Calculated properties

Formula	Space group	Functional	Remark	ΔH_mix relative to Tl₂CuCl₂Br₂ (I4/mmm) and In₂CuCl₂Br₂ (I4/mmm) [meV per atom]
Tl3InCu2Cl4Br4	Amm2	PBEsol	doubtful: the cell and its end members may not have kept one structure	-1.933